First-principles data

MgTiTa2O8 (C2), Nb_Ti, 1-in-4 replacement by GGA-PBEsol => substitution energy 2.19 eV
HfRu3C (Pm-3m), Sc_Hf, 1-in-8 replacement by r2SCAN meta-GGA => substitution energy 0.10 eV